Calculated properties

NaScSi2O6 pyroxene; DFT (r2SCAN); shortest Si–O bond length 1.60 Å; shortest Sc–O bond length 2.01 Å; shortest Na–O bond length 2.40 Å
calcite-type InBO3 (R-3c); DFT (r2SCAN); average linear thermal expansion coefficient at 300 K 4.9 ppm/K; mean αL (300–1000 K) 6.2 ppm/K; full-QHA average linear expansion coefficient α at 300 K 5.0 ppm/K; average Gruneisen parameter at 300 K 0.96; thermal pressure coefficient at 300 K 2.4 MPa/K; ZPE-induced relative change in equilibrium volume 0.72 % of volume
La4FeGa3O12 (P-1), at 300 K; r²SCAN+U; median phonon mean free path for heat conduction 38 nm; κ-weighted median phonon speed 3.0 km/s; κ-weighted median phonon relaxation time 12 ps
Ag2Ga2TeS3 (C2, #5), positive charge carriers (holes); r²SCAN+SOC; absolute Seebeck coefficient S(T = 300 K) at doping level N = 1e+18 cm⁻³ 508 μV K⁻¹; absolute Seebeck coefficient S(T = 300 K) at doping level N = 1e+19 cm⁻³ 320 μV K⁻¹; absolute Seebeck coefficient S(T = 300 K) at doping level N = 1e+20 cm⁻³ 183 μV K⁻¹; absolute Seebeck coefficient S(T = 300 K) at doping level N = 1e+21 cm⁻³ 102 μV K⁻¹
SrCuSn2 (Cmcm, #63); DFT (r2SCAN); phonon energy ħω below which 50% of the resistivity ρ(77 K) arises 8.0 meV
silver orthovanadate (Ag3VO4) (I-42m, #121), conduction electrons; r²SCAN+SOC (remark: The undoped crystal's own electrons and holes change the coefficient by 10 μV/K or more up to 10¹⁸ per cm³ at 900 K, and the second set's often at heavier doping and lower temperature too. Those values hang on the gap, and on giving electrons and holes the same relaxation time. r2SCAN usually makes a gap too narrow. HSE06 gives these bands a gap of 1.98 eV); absolute Seebeck coefficient S(T = 300 K) at doping level N = 1e+18 cm⁻³ -443 μV K⁻¹; absolute Seebeck coefficient S(T = 300 K) at doping level N = 1e+19 cm⁻³ -250 μV K⁻¹; absolute Seebeck coefficient S(T = 300 K) at doping level N = 1e+20 cm⁻³ -90 μV K⁻¹
NaCl-type tin monosulfide, conduction electrons; r²SCAN+SOC (remark: The undoped crystal's own electrons and holes change the coefficient by 10 μV/K or more up to 10¹⁹ per cm³ at 300 K, up to 10²⁰ at 600 K and up to 10²⁰ at 900 K, and the second set's often at heavier doping and lower temperature too. Those values hang on the gap, and on giving electrons and holes the same relaxation time. r2SCAN usually makes a gap too narrow. HSE06 gives these bands a gap of 0.15 eV); absolute Seebeck coefficient S(T = 300 K) at doping level N = 1e+18 cm⁻³ -149 μV K⁻¹; absolute Seebeck coefficient S(T = 300 K) at doping level N = 1e+19 cm⁻³ -252 μV K⁻¹; absolute Seebeck coefficient S(T = 300 K) at doping level N = 1e+20 cm⁻³ -92 μV K⁻¹; absolute Seebeck coefficient S(T = 300 K) at doping level N = 1e+21 cm⁻³ -25 μV K⁻¹
K2CuP (Cmcm, #63); r²SCAN+rVV10; average vibrational frequency of the potassium atoms 112 1/cm; average vibrational frequency of the copper atoms 129 1/cm; average vibrational frequency of the phosphorus atoms 231 1/cm
CsCl-type ruthenium aluminide, at a temperature of 600 K; DFT (r2SCAN) (remark: metallic, and in good metals electrons carry most of the heat; by r2SCAN, their part is 110 W/(m K) at 300 K; the lattice part leaves out scattering by electrons, so may be too high); phonon thermal conductivity (κph) 20 W m⁻¹ K⁻¹; monoisotopic lattice thermal conductivity 21 W m⁻¹ K⁻¹; κL at 100 nm grain size 11 W m⁻¹ K⁻¹; lattice thermal diffusivity (D_lat) 6.6 mm²/s; isochoric heat capacity Cv 3.03 MJ/(m³ K); heat-capacity-weighted anharmonic phonon linewidth as a percentage of frequency 2.5
La3WO6Cl3 (P6_3/m, #176), at a temperature of 300 K; DFT (r2SCAN); median heat-carrier speed in the most thermally conductive direction 2.0 km/s; median heat-carrier lifetime in the most thermally conductive direction 6.3 ps
Ba6Te2Se3S (C2/m, #12); r²SCAN+rVV10 and r²SCAN; wavenumber of the most intense infrared band 120 1/cm; integrated intensity of the strongest infrared absorption band 383 km/mol; total integrated IR intensity 2480 km/mol; wavenumber of the highest-lying longitudinal polar phonon 193 1/cm
C-type erbium disilicate; DFT (r2SCAN); static εr 8
BiSb3Te6 (Cm, #8); r²SCAN+rVV10 and r²SCAN; largest longitudinal piezoelectric stress constant 0.41 C/m2; maximum longitudinal piezoelectric coefficient d33* 5.4 pC/N; max. shear d coefficient 9.3 pC/N; magnitude of the piezoelectric charge constant under hydrostatic pressure 2.7 pC/N; largest longitudinal open-circuit electric field per unit uniaxial stress 9.7 mV m/N; highest thickness coupling coefficient k_t² 0.2 %
Mg2InMoO6 (P1, #1); r²SCAN+U and HSE06 (remark: signs depend on the cell's orientation); piezoelectric matrix element d31 (strain-charge form) 0.5 pC/N; piezoelectric matrix element d32 (strain-charge form) 0.5 pC/N; piezoelectric matrix element d33 (strain-charge form) -0.7 pC/N; piezoelectric matrix element d34 (strain-charge form) 1.3 pC/N; piezoelectric matrix element d35 (strain-charge form) 7.7 pC/N; piezoelectric matrix element d36 (strain-charge form) -4.4 pC/N
CuSbAsO6 (C2/c, #15); r²SCAN and HSE06; wavenumber of the most intense infrared band 552 1/cm; integrated intensity of the strongest infrared absorption band 1273 km/mol; total integrated IR intensity 6088 km/mol; wavenumber of the highest-lying longitudinal polar phonon 752 1/cm
Ca2NiTiO6 (R-3); r²SCAN+U; average ħω_LO 72 meV
brownmillerite barium indate, at a temperature of 300 K; DFT (r2SCAN); phonon thermal conductivity (κph) 2.8 W m⁻¹ K⁻¹; monoisotopic lattice thermal conductivity 2.8 W m⁻¹ K⁻¹; κL at 100 nm grain size 1.9 W m⁻¹ K⁻¹; lattice thermal diffusivity (D_lat) 1.3 mm²/s; isochoric heat capacity Cv 2.09 MJ/(m³ K); heat-capacity-weighted anharmonic phonon linewidth as a percentage of frequency 3.3
Ba2LaAsO6 (Fm-3m, #225); DFT (r2SCAN); calculated Eg 4.5 eV
K2Zr(IO3)6 (R-3, #148), at a temperature of 300 K; DFT (r2SCAN); cutoff frequency for 50% of the phonon heat transport in 100 nm grains 44 1/cm; cutoff frequency for 90% of the phonon heat transport in 100 nm grains 253 1/cm
AgCuAl2S4 (I-42m, #121), positive charge carriers (holes); HSE06+SOC; absolute Seebeck coefficient S(T = 300 K) at doping level N = 1e+18 cm⁻³ 585 μV K⁻¹; absolute Seebeck coefficient S(T = 300 K) at doping level N = 1e+19 cm⁻³ 388 μV K⁻¹; absolute Seebeck coefficient S(T = 300 K) at doping level N = 1e+20 cm⁻³ 203 μV K⁻¹; absolute Seebeck coefficient S(T = 300 K) at doping level N = 1e+21 cm⁻³ 78 μV K⁻¹
CoPdP (P4/nmm, #129), conduction electrons; r²SCAN+SOC (remark: The undoped crystal's own electrons and holes change the coefficient by 10 μV/K or more up to 10²¹ per cm³ at 300 K, up to 10²¹ at 600 K and up to 10²¹ at 900 K, and the second set's often at heavier doping and lower temperature too. Those values hang on the overlap, and on giving electrons and holes the same relaxation time. r2SCAN can close a real gap. HSE06 gives these bands no gap); largest ratio of power factor to scattering time at 300 K 14 ×10¹⁰ W/(m K² s); largest ratio of power factor to scattering time at 600 K 31 ×10¹⁰ W/(m K² s); largest ratio of power factor to scattering time at 900 K 32 ×10¹⁰ W/(m K² s)
ScGaS3 (Pnma, #62), positive charge carriers (holes); HSE06+SOC; absolute Seebeck coefficient S(T = 300 K) at doping level N = 1e+18 cm⁻³ 566 μV K⁻¹; absolute Seebeck coefficient S(T = 300 K) at doping level N = 1e+19 cm⁻³ 371 μV K⁻¹; absolute Seebeck coefficient S(T = 300 K) at doping level N = 1e+20 cm⁻³ 199 μV K⁻¹; absolute Seebeck coefficient S(T = 300 K) at doping level N = 1e+21 cm⁻³ 82 μV K⁻¹
calcium iodide (CaI2) (P-3m1, #164); r²SCAN+rVV10; shortest Ca–I bond length 3.13 Å
V(BF4)2 (C2/m); r²SCAN+U+rVV10; root-mean-square displacement of V along one axis at 0 K 0.051 Å; root-mean-square displacement of B along one axis at 0 K 0.059 Å; root-mean-square displacement of F along one axis at 0 K 0.068 Å
InMoO4 (P2_1/c, #14); r²SCAN+U and HSE06; wavenumber of the most intense infrared band 464 1/cm; integrated intensity of the strongest infrared absorption band 1104 km/mol; total integrated IR intensity 7857 km/mol; wavenumber of the highest-lying longitudinal polar phonon 815 1/cm
SrCuScS3 (Cmcm, #63), conduction electrons; HSE06+SOC; absolute Seebeck coefficient S(T = 600 K) at doping level N = 1e+18 cm⁻³ -544 μV K⁻¹; absolute Seebeck coefficient S(T = 600 K) at doping level N = 1e+19 cm⁻³ -348 μV K⁻¹; absolute Seebeck coefficient S(T = 600 K) at doping level N = 1e+20 cm⁻³ -165 μV K⁻¹; absolute Seebeck coefficient S(T = 600 K) at doping level N = 1e+21 cm⁻³ -53 μV K⁻¹
Ag2ZnSiO4 (Pc, #7), positive charge carriers (holes); HSE06+SOC; absolute Seebeck coefficient S(T = 300 K) at doping level N = 1e+18 cm⁻³ 756 μV K⁻¹; absolute Seebeck coefficient S(T = 300 K) at doping level N = 1e+19 cm⁻³ 558 μV K⁻¹; absolute Seebeck coefficient S(T = 300 K) at doping level N = 1e+20 cm⁻³ 361 μV K⁻¹; absolute Seebeck coefficient S(T = 300 K) at doping level N = 1e+21 cm⁻³ 172 μV K⁻¹
MgZn7Se8 (F-43m); DFT (r2SCAN); root-mean-square displacement of Mg along one axis at 0 K 0.059 Å; root-mean-square displacement of Zn along one axis at 0 K 0.049 Å; root-mean-square displacement of Se along one axis at 0 K 0.042 Å
Sr2CuO2Br2 (I4/mmm, #139); r²SCAN+rVV10; total magnetic moment per atom 0.0 μ_B/atom
YAlC (Cmcm, #63); r²SCAN+rVV10; percent expansion of the a axis for 1% volume expansion 0.19; percentage b-axis strain at 1% volumetric strain 0.48; axial strain εc (%) at a volume strain of 1% 0.33
RbBSe3 (P2_1/c, #14); r²SCAN+rVV10; formation energy -0.7 eV per atom
Ti3P-type Nb3Si (P4_2/n, #86); DFT (r2SCAN); mean on-site interatomic force constant (IFC) for Nb 188 N/m; mean on-site interatomic force constant (IFC) for Si 216 N/m